Within r2SCAN + transition-state theory, interstitial H in amorphous In-Ga-O with an In/Ga atomic ratio of 1/2 (structure 6, 180 atoms per cell) (remark: a learned potential made the glass; not checked against measurements) is found to have a ratio of the proton's diffusivity to the deuteron's (at 100 °C) of 2.6, a ratio of the proton's diffusivity to the deuteron's (at 200 °C) of 1.9, a ratio of the proton's diffusivity to the deuteron's (at 300 °C) of 1.6 and a ratio of the proton's diffusivity to the deuteron's (at 400 °C) of 1.5.